{"compound": "Mg2HgCdS4", "space_group": "I-42m, #121", "system": "mobile holes (h⁺)", "method": "HSE06 + SOC", "Seebeck coefficient at 300 K (doping 1e+18 per cm³) [μV/K]": 580, "Seebeck coefficient at 300 K (doping 1e+19 per cm³) [μV/K]": 384, "Seebeck coefficient at 300 K (doping 1e+20 per cm³) [μV/K]": 203, "Seebeck coefficient at 300 K (doping 1e+21 per cm³) [μV/K]": 83}
{"compound": "Ca2As", "space_group": "I4/mmm, #139", "system": "electrons as charge carriers", "method": "r2SCAN + SOC", "remark": "The undoped crystal's own electrons and holes change the coefficient by 10 μV/K or more up to 10²⁰ per cm³ at 300 K, up to 10²⁰ at 600 K and up to 10²¹ at 900 K, and the second set's often at heavier doping and lower temperature too. Those values hang on the overlap, and on giving electrons and holes the same relaxation time. r2SCAN can close a real gap. HSE06 gives these bands a gap of 0.39 eV", "Seebeck coefficient at 300 K (doping 1e+18 per cm³) [μV/K]": -16, "Seebeck coefficient at 300 K (doping 1e+19 per cm³) [μV/K]": -18, "Seebeck coefficient at 300 K (doping 1e+20 per cm³) [μV/K]": -37, "Seebeck coefficient at 300 K (doping 1e+21 per cm³) [μV/K]": -23}
{"compound": "BeCdGe2P4", "space_group": "I-4, #82", "system": "mobile holes (h⁺)", "method": "HSE06 + SOC", "Seebeck coefficient at 300 K (doping 1e+18 per cm³) [μV/K]": 446, "Seebeck coefficient at 300 K (doping 1e+19 per cm³) [μV/K]": 262, "Seebeck coefficient at 300 K (doping 1e+20 per cm³) [μV/K]": 121, "Seebeck coefficient at 300 K (doping 1e+21 per cm³) [μV/K]": 51}
{"compound": "Sr2Sc2(B2O5)(BO3)2", "space_group": "P-1, #2", "system": "electrons as charge carriers", "method": "HSE06 + SOC", "remark": "The electrons are so heavy that they may hop rather than move in bands, which the calculation assumes", "Seebeck coefficient at 300 K (doping 1e+18 per cm³) [μV/K]": -727, "Seebeck coefficient at 300 K (doping 1e+19 per cm³) [μV/K]": -529, "Seebeck coefficient at 300 K (doping 1e+20 per cm³) [μV/K]": -332, "Seebeck coefficient at 300 K (doping 1e+21 per cm³) [μV/K]": -140}
{"compound": "K2Se2", "space_group": "P-62m, #189", "system": "mobile holes (h⁺)", "method": "HSE06 + SOC", "Seebeck coefficient at 300 K (doping 1e+18 per cm³) [μV/K]": 556, "Seebeck coefficient at 300 K (doping 1e+19 per cm³) [μV/K]": 359, "Seebeck coefficient at 300 K (doping 1e+20 per cm³) [μV/K]": 174, "Seebeck coefficient at 300 K (doping 1e+21 per cm³) [μV/K]": 56}
{"compound": "AgAlTeS", "space_group": "Cc, #9", "system": "electrons as charge carriers", "method": "r2SCAN + SOC", "Seebeck coefficient at 300 K (doping 1e+18 per cm³) [μV/K]": -280, "Seebeck coefficient at 300 K (doping 1e+19 per cm³) [μV/K]": -111, "Seebeck coefficient at 300 K (doping 1e+20 per cm³) [μV/K]": -29}
{"compound": "Sb2TeS2", "space_group": "R3m, #160", "system": "mobile holes (h⁺)", "method": "r2SCAN + SOC", "remark": "The undoped crystal's own electrons and holes change the coefficient by 10 μV/K or more up to 10¹⁸ per cm³ at 600 K and up to 10¹⁹ at 900 K, and the second set's often at heavier doping and lower temperature too. Those values hang on the gap, and on giving electrons and holes the same relaxation time. r2SCAN usually makes a gap too narrow. HSE06 gives these bands a gap of 0.70 eV", "Seebeck coefficient at 300 K (doping 1e+18 per cm³) [μV/K]": 501, "Seebeck coefficient at 300 K (doping 1e+19 per cm³) [μV/K]": 311, "Seebeck coefficient at 300 K (doping 1e+20 per cm³) [μV/K]": 170, "Seebeck coefficient at 300 K (doping 1e+21 per cm³) [μV/K]": 64}
{"compound": "Ag3InAl2Se6", "space_group": "I-4, #82", "system": "electrons as charge carriers", "method": "r2SCAN + SOC", "Seebeck coefficient at 300 K (doping 1e+18 per cm³) [μV/K]": -251, "Seebeck coefficient at 300 K (doping 1e+19 per cm³) [μV/K]": -93, "Seebeck coefficient at 300 K (doping 1e+20 per cm³) [μV/K]": -24}
{"compound": "BaSn2", "space_group": "P-3m1", "system": "electrons", "method": "HSE06 + SOC", "Seebeck coefficient at 300 K (doping 1e+18 per cm³) [μV/K]": 64, "Seebeck coefficient at 300 K (doping 1e+19 per cm³) [μV/K]": 30, "Seebeck coefficient at 300 K (doping 1e+20 per cm³) [μV/K]": -102, "Seebeck coefficient at 300 K (doping 1e+21 per cm³) [μV/K]": -38}
{"compound": "ZnPd2PtO6", "space_group": "Cmmm, #65", "system": "mobile holes (h⁺)", "method": "r2SCAN + SOC", "remark": "The undoped crystal's own electrons and holes change the coefficient by 10 μV/K or more up to 10²⁰ per cm³ at 300 K, up to 10²¹ at 600 K and up to 10²¹ at 900 K, and the second set's often at heavier doping and lower temperature too. Those values hang on the overlap, and on giving electrons and holes the same relaxation time. r2SCAN can close a real gap. HSE06 gives these bands a gap of 0.11 eV", "Seebeck coefficient at 300 K (doping 1e+18 per cm³) [μV/K]": 78, "Seebeck coefficient at 300 K (doping 1e+19 per cm³) [μV/K]": 87, "Seebeck coefficient at 300 K (doping 1e+20 per cm³) [μV/K]": 147, "Seebeck coefficient at 300 K (doping 1e+21 per cm³) [μV/K]": 73}
{"compound": "BaAu2GeSeS3", "space_group": "P1, #1", "system": "mobile holes (h⁺)", "method": "HSE06 + SOC", "Seebeck coefficient at 300 K (doping 1e+18 per cm³) [μV/K]": 419, "Seebeck coefficient at 300 K (doping 1e+19 per cm³) [μV/K]": 227, "Seebeck coefficient at 300 K (doping 1e+20 per cm³) [μV/K]": 74}
{"compound": "La2N2Se", "space_group": "C2/c, #15", "system": "electrons as charge carriers", "method": "r2SCAN + SOC", "remark": "The undoped crystal's own electrons and holes change the coefficient by 10 μV/K or more up to 10¹⁹ per cm³ at 900 K, and the second set's often at heavier doping and lower temperature too. Those values hang on the gap, and on giving electrons and holes the same relaxation time. r2SCAN usually makes a gap too narrow. HSE06 gives these bands a gap of 1.28 eV", "Seebeck coefficient at 300 K (doping 1e+18 per cm³) [μV/K]": -427, "Seebeck coefficient at 300 K (doping 1e+19 per cm³) [μV/K]": -242, "Seebeck coefficient at 300 K (doping 1e+20 per cm³) [μV/K]": -145, "Seebeck coefficient at 300 K (doping 1e+21 per cm³) [μV/K]": -89}
{"compound": "trigonal K2GeF6", "system": "electrons as charge carriers", "method": "HSE06 + SOC", "Seebeck coefficient at 300 K (doping 1e+18 per cm³) [μV/K]": -432, "Seebeck coefficient at 300 K (doping 1e+19 per cm³) [μV/K]": -239, "Seebeck coefficient at 300 K (doping 1e+20 per cm³) [μV/K]": -83}
{"compound": "antiperovskite Sr3SbN", "space_group": "Pm-3m, #221", "system": "mobile holes (h⁺)", "method": "r2SCAN + SOC", "remark": "The undoped crystal's own electrons and holes change the coefficient by 10 μV/K or more up to 10¹⁸ per cm³ at 600 K and up to 10¹⁹ at 900 K, and the second set's often at heavier doping and lower temperature too. Those values, of which some even have their sign reversed, hang on the gap, and on giving electrons and holes the same relaxation time. r2SCAN usually makes a gap too narrow. HSE06 gives these bands a gap of 0.86 eV", "Seebeck coefficient at 300 K (doping 1e+18 per cm³) [μV/K]": 411, "Seebeck coefficient at 300 K (doping 1e+19 per cm³) [μV/K]": 224, "Seebeck coefficient at 300 K (doping 1e+20 per cm³) [μV/K]": 99, "Seebeck coefficient at 300 K (doping 1e+21 per cm³) [μV/K]": 37}
{"compound": "TbAs", "space_group": "Fm-3m, #225", "system": "mobile holes (h⁺)", "method": "DFT-HSE06", "Seebeck coefficient at 300 K (doping 1e+18 per cm³) [μV/K]": -6, "Seebeck coefficient at 300 K (doping 1e+19 per cm³) [μV/K]": -6, "Seebeck coefficient at 300 K (doping 1e+20 per cm³) [μV/K]": -5, "Seebeck coefficient at 300 K (doping 1e+21 per cm³) [μV/K]": 13}
{"compound": "calcite-type AlBO3", "space_group": "R-3c, #167", "system": "mobile holes (h⁺)", "method": "r2SCAN + SOC", "Seebeck coefficient at 300 K (doping 1e+18 per cm³) [μV/K]": 664, "Seebeck coefficient at 300 K (doping 1e+19 per cm³) [μV/K]": 466, "Seebeck coefficient at 300 K (doping 1e+20 per cm³) [μV/K]": 272, "Seebeck coefficient at 300 K (doping 1e+21 per cm³) [μV/K]": 108}